First-principles data

| crystal | symmetry | case | theory | result |
|---|---|---|---|---|
| Bi1 Na1 O6 Tc2 | Pmn2₁ | (100) facet | r2SCAN+rVV10 | specific surface energy 1.24 J m-2 |
| AuInHfF6 | P-42m | - | DFT-r2SCAN | atomic volume 18.3 Å³ per atom |
| Y2BiSe | P63/mmc | (20-21) surface | DFT-r2SCAN | specific surface energy 0.85 J m-2 |
| Cu2 Ge1 Ni1 P4 | P1 | - | r2SCAN+rVV10 | crystallographic density Dx 5.12 g/cm^3; energy relative to the most stable decomposition products 49 meV per atom; cohesive energy 4.13 eV/atom; electronic DOS g(EF) 0.22 per eV per atom |